DFT results

formula & symmetry & system & theory & bulk modulus B$_{0}$ [GPa] \\
\hline
rhombohedral BaSn$_{2}$P$_{2}$ & R$\bar{3}$m & spin-restricted & r2SCAN & 44 \\
hexagonal WRu$_{3}$ & P6$_{3}$/mmc & - & r2SCAN & 335 \\
MnCo2Ga3 & P4/mmm & - & r2SCAN & 129 \\
rhombohedral Li$_{2}$BaEr$_{4}$Te$_{6}$ & R3m & - & r2SCAN & 51 \\